{"compound": "hydroxylated α-Al2O3(0001) (15.3 bridging OH/nm²)", "system": "band of the rock of CH3 bonded to Si (mixed with the bend of OH bonded to two Al; the highest in wavenumber of 3 such; 3 modes per cell) at the reacting site before the step O-SiMe3* + TiCl4 → O-TiCl3* + SiMe3Cl (earlier: SiMe3(NMe2) binds at O-H and loses NMe2 as HNMe2), 1.4 nm² cell", "method": "r²SCAN+rVV10", "remark": "such values missed their lab check in r2SCAN+rVV10", "min. harmonic freq. in the band [cm^-1]": 807, "highest harmonic normal-mode frequency within the band [cm^-1]": 852}
{"compound": "intermediate in the gas-phase formation of Ta(CH3)F4 and Ga(CH3)2F from TaF5 and Ga(CH3)3 via ligand exchange", "system": "singlet, with both the old and the new bonds", "method": "PBE0-D3(BJ)//ωB97X-D3(BJ)", "remark": "not checked against measurements", "H − H(separated reactants) at 298 K [kJ mol⁻¹]": -55.0}
{"compound": "hydroxylated anatase TiO2(001), with 4.7 terminal OH per nm²", "system": "O atom (in CH3O3S; bonded to S) of the adsorbed product of the step OH* + MeSO3H → O3SMe* + H2O, coverage 0.78 per nm²", "method": "HSE06 ΔSCF on r²SCAN+rVV10 geometries", "remark": "its lab check passed, but had no case like this; the real surface's full reconstruction is left out; the product may have lower forms", "binding energy Eb of the oxygen 1s level with respect to the vacuum level of the surface without adsorbates (calibrated to one measured line) [eV]": 537.53, "O 1s binding energy shift relative to the substrate peak [eV]": 1.77}
{"compound": "amorphous In-Ga-Zn oxide (In:Ga:Zn = 2:3:1)", "system": "O atom (neighbours Ga at 1.85 Å (which has 4 O), In at 2.10 Å (6 O), In at 2.12 Å (5 O)), defect-free, quenched sample 4, 1 eV broadening, energy scale calibrated to ZnO's measured peak", "method": "LAK with a full core hole on r²SCAN geometries", "remark": "such values missed their lab check; a learned potential made the glass", "photon energy at which the O K-edge absorption cross section first reaches 0.25 Mb [eV]": 531.75, "centroid energy of the O K-edge absorption spectrum between 528 and 548 eV [eV]": 538.54, "energy of the 1st of 4 peaks in the oxygen K-edge X-ray absorption spectrum [eV]": 533.1, "O K-edge NEXAFS peak energy (2nd peak out of 4) [eV]": 534.8, "oxygen K-edge NEXAFS peak position (3rd peak out of 4) [eV]": 537.8, "oxygen K-edge absorption peak energy (4th of 4 peaks) [eV]": 544.8}